Ni₂PdO₄ (nickel palladium oxide) in Cmmm by HSE06 (remark: not the ground state; doubtful: the cell and its end members may not have kept one structure) → excess enthalpy over a mechanical mixture of Cmmm Ni₃O₄ and Cmmm Pd₃O₄ -544.3 meV/atom
Ga₂In₂As₃Sb in Cmm2 by SG4 → mean atomic volume 26.7 Å^3/atom